At the r²SCAN level, hexagonal WC (tungsten carbide) [#187] (WC prototype, tensile loading in the [0001] direction at fixed hydrostatic pressure P = 4 GPa, other stresses relaxed, stress and strain referenced to equilibrium at P) (remark: past the first instability in r2SCAN) shows an enthalpy per atom at 15% tensile strain relative to zero strain of 520.8 meV atom⁻¹, an enthalpy per atom at 17.5% tensile strain relative to zero strain of 675.0 meV atom⁻¹, an enthalpy per atom at 20% tensile strain relative to zero strain of 838.7 meV atom⁻¹, an enthalpy per atom at 22.5% tensile strain relative to zero strain of 1007.7 meV atom⁻¹, an enthalpy per atom at 25% tensile strain relative to zero strain of 1179.0 meV atom⁻¹ and an enthalpy per atom at 27.5% tensile strain relative to zero strain of 1350.3 meV atom⁻¹.